Computed values

orthorhombic BiScSe3 [Pnma]; r2SCAN+rVV10; density: 6.14 g/cm³; energy above competing phases: 17 meV/atom; cohesive energy: 4.15 eV/atom
Sr2GdTaO6 [P21/c]; r2SCAN; density: 7.05 g/cm³; energy above competing phases: -31 meV/atom; cohesive energy: 6.68 eV/atom
Mn6Fe7 [I4/mmm]; r2SCAN; density: 7.12 g/cm³; energy above competing phases: 20 meV/atom; cohesive energy: 3.98 eV/atom; states at Fermi level: 0.70 per eV per atom
monoclinic As5GeZr3 [Pm]; r2SCAN; density: 6.97 g/cm³; energy above competing phases: 13 meV/atom; cohesive energy: 4.84 eV/atom; states at Fermi level: 0.20 per eV per atom
rhombohedral Al2Se6Zn3 [R3]; r2SCAN+rVV10; density: 4.65 g/cm³; energy above competing phases: 22 meV/atom; cohesive energy: 3.51 eV/atom
monoclinic Bi4Ge5O18Rh [Pm]; r2SCAN; density: 6.33 g/cm³; cohesive energy: 4.50 eV/atom
rhombohedral BiSbSiZn [R3m]; r2SCAN+rVV10; density: 6.11 g/cm³; energy above competing phases: 245 meV/atom; cohesive energy: 2.74 eV/atom; states at Fermi level: 0.29 per eV per atom
rhombohedral Sc5SiTe4 [R-3m]; r2SCAN+rVV10; density: 5.20 g/cm³; energy above competing phases: 13 meV/atom; cohesive energy: 4.86 eV/atom; states at Fermi level: 0.49 per eV per atom
monoclinic Rb2Sn2Te3 [P21/c]; r2SCAN+rVV10; density: 4.76 g/cm³; energy above competing phases: 45 meV/atom; cohesive energy: 3.01 eV/atom
B1 aluminium nitride, spin polarization neglected; r2SCAN; density: 4.14 g/cm³; cohesive energy: 5.65 eV/atom; vs experimental value: AlN (2H, P63mc): density = 3.26 g/cm³; AlN (P63mc): cohesive energy = 5.76 eV per atom (heats of formation)
rhombohedral Li24Nb7O32Pt [R3m]; r2SCAN; density: 4.28 g/cm³; energy above competing phases: 9 meV/atom; cohesive energy: 5.28 eV/atom
tetragonal Ga2Ti [I41/amd]; LDA; density: 7.08 g/cm³; energy above competing phases: -25 meV/atom; states at Fermi level: 0.32 per eV per atom
rhombohedral Sb8Te3 [R-3m]; vdW-DF3-opt2; density: 6.45 g/cm³; energy above competing phases: 6 meV/atom; states at Fermi level: 0.07 per eV per atom
HfTiAl [P63/mmc]; r2SCAN; density: 7.66 g/cm³; energy above competing phases: 75 meV/atom; cohesive energy: 5.19 eV/atom; states at Fermi level: 1.03 per eV per atom
orthorhombic C2NTi3 [Immm]; r2SCAN; density: 5.06 g/cm³; energy above competing phases: -4 meV/atom; states at Fermi level: 0.25 per eV per atom
orthorhombic cadmium germanium nitride (CdGeN2) [Pna21]; r2SCAN; density: 6.72 g/cm³; energy above competing phases: -10 meV/atom; cohesive energy: 3.72 eV/atom